Calculated properties

When the gas-phase ligand exchange GeCl4 + AlH3 → GeHCl3 + AlH2Cl is calculated with r2SCAN-D4//ωB97X-D3(BJ) (remark: not checked against measurements; part of the path wasn't followed, so the barrier may be higher), the ΔH‡(298 K) from separated reactants on the singlet surface is -16.2 kJ/mol. When an isolated pair of neutral Zn and Hg atoms (lowest electronic state found, classical scattering by the repulsive part of the potential, by centre-of-mass energy) is calculated with scalar-relativistic MP2 (remark: not checked against measurements), the σ_MT(E = 100 eV) is 4.78 Å² and the σ_MT(E = 300 eV) is 3.07 Å². When Rh(acac)(CO)2 adsorbed on Rh(111) precovered with 10.2 Si per nm² (1.57 nm² cell, acac: acetylacetonate) is calculated with RPBE//rev-vdW-DF2 (remark: the same calculation in rev-vdW-DF2 missed its lab check on clean surfaces), the E_ads (negative if bound) is -1.59 eV. When a scandium–oxygen divacancy (V(Sc)–V(O)) in C-type Sc2O3 (charge -1, on the Sc site with 6 O at 2.08 to 2.16 Å, atom: O with 3 Sc at 1.97 to 2.04 Å, 2.4 Å from the defect) is calculated with r2SCAN ΔSCF (remark: such values missed their lab check), the O 1s core-level shift relative to the perfect crystal is -1.04 eV, the initial-state component of the oxygen 1s XPS chemical shift, referenced to the defect-free host is -1.01 eV and the final-state contribution to the O 1s core-level shift relative to the perfect crystal is -0.03 eV.